{"compound": "monoclinic ZrO2", "system": "N–N complex (N_O–N_O), charge +3, spin 1/2, on the O site with 3 Zr at a mean 2.09 Å and the O site with 3 Zr at a mean 2.09 Å, about C1 symmetry, nucleus: Zr with 5 O at 2.01 to 2.13 Å and 2 N at 2.30 to 2.36 Å, 2.3 Å from the atom with the most spin", "method": "HSE06 hybrid DFT", "remark": "the isotropic part is numerically unsure by about 3 MHz; the isotropic part lacks core polarization", "⁹¹Zr hyperfine interaction tensor eigenvalue closest to zero [MHz]": 1.80, "A(⁹¹Zr) principal value (middle in magnitude) [MHz]": 33.5, "largest-magnitude principal value of the ⁹¹Zr hyperfine tensor [MHz]": 37.3}